Simulation summary

ordered Mg$_{0.5}$Zn$_{0.25}$Hg$_{0.25}$S$_{0.25}$Se$_{0.75}$ (space group Pm), at 1 GPa | HSE06 | length of lattice vector a 6.720 Å | unit cell dimension b 4.125 Å | length of lattice vector c 7.176 Å | theoretical density 4.872 g/cm³ | mean nearest-neighbor separation 2.463 Å | minimum first-shell distance around S 2.435 Å
Li2HgSnS2Se2 (space group Fmm2) | PBEsol | softest optical mode frequency at q = 0 (negative if unstable) 39.07 cm⁻¹
FeNi$_5$Pt (space group Imm2) | SevenNet-0 (machine-learned potential) | mean atomic volume 11.7 Å³ per atom
BaTiAs$_2$O$_8$ (space group P$\bar{3}$), +1.5% biaxial strain in the (0001) plane | PBEsol | mean atomic volume 14.6 Å³ per atom
Fe$_2$PdPt$_6$ (space group C2/m) | EAM (force field) | softest optical mode frequency at q = 0 (negative if unstable) 65.07 cm⁻¹
ordered Mg$_{0.25}$Cd$_{0.75}$S$_{0.625}$Se$_{0.375}$ (space group P3m1), on the lattice of Mg2Zn6S5Se3 | PBEsol | conduction-band effective mass 0.15 mₑ
Fe$_4$Ga$_5$Si$_3$ (space group C2) | r²SCAN | magnetization M 0.14 μB per atom
BeHg$_2$SeTe$_2$ (space group Imm2) | HSE06 | mean atomic volume 28.3 Å³ per atom
NbPd$_7$ (space group Fm$\bar{3}$m), at 3 GPa | PBEsol | Poisson's ratio (Voigt–Reuss–Hill average) 0.335 | longitudinal sound speed in the polycrystalline material 5.393 km/s | transverse wave speed c$_T$ in a polycrystalline solid 2.689 km/s | Debye temperature from elastic constants 367.5 K
CaAl2As2 (space group R-3m) | SCAN | calculated E$_g$ 0.50 eV
anti-CdCl2-type diyttrium carbide, +5.4% shear strain between [0001] and [11-20] | AM05 | DOS within ~0.2 eV of E$_F$ 0.912 states/eV per atom | average Fermi velocity 2.300 10⁵ m/s | elastic strain energy 2.255 meV per atom | τ$_{shear}$ 0.623 GPa
Rh$_3$Ni$_2$Cu (space group P3m1) | LDA | DOS within ~0.2 eV of E$_F$ 1.624 states/eV per atom | spin polarization around the Fermi energy -10.11 % | largest single-site spin moment (m$_{max}$) 0.606 μ_B
LiCu$_2$SbS$_4$ (space group I$\bar{4}$2m) | PBEsol (remark: doubtful: the gap is so narrow that the bands may be crossed or inverted) | calculated E$_g$ 0.12 eV
Mn$_4$NbPtC$_2$ (space group Immm) | MACE-MPA-0 (machine-learned potential) | mean atomic volume 11.1 Å³ per atom
BaTi2InO6 (space group Cm) | SevenNet-l3i5 (machine-learned potential) | mean atomic volume 16.2 Å³ per atom
NaZnCoH$_6$ (space group P312) | HSEsol | mean atomic volume 9.0 Å³ per atom
ScZr2Au3Al3 (space group Amm2), -1% biaxial strain in the (001) plane | r²SCAN-L | DOS within ~0.2 eV of E$_F$ 0.395 states/eV per atom | elastic strain energy 2.523 meV per atom | average of the two in-plane principal stresses (tension taken as positive) -2.092 GPa
bcc sulphur hexafluoride, at 4 GPa | G0W0+BSE | electron–hole binding energy of the lowest direct excitonic state 4.251 eV | E$_X$ (lowest bright state) 10.84 eV | BSE refractive index at 589 nm 1.361
Ba$_3$NaMg$_4$ (space group P4/mmm), on the lattice of Ba3SrMg4 | PBEsol | DOS within ~0.2 eV of E$_F$ 0.901 states/eV per atom
Ru3NiGe4 (space group Pm) | r²SCAN | mean distance between the ruthenium site and the 10 closest atoms 2.692 Å
germanium diselenide (space group I$\bar{4}$2d), +1.6% biaxial strain in the (001) plane | PET-OMat-S (machine-learned potential) | mean atomic volume 30.4 Å³ per atom
Cr$_2$O (space group Pbcn) | r²SCAN | mean atomic volume 9.6 Å³ per atom
BiVSe$_4$ (space group C2/m), on the lattice of BiTaSe4 | LDA | calculated E$_g$ 0.00 eV
Sr2MoO5 (space group C2) | PBEsol | calculated E$_g$ 2.95 eV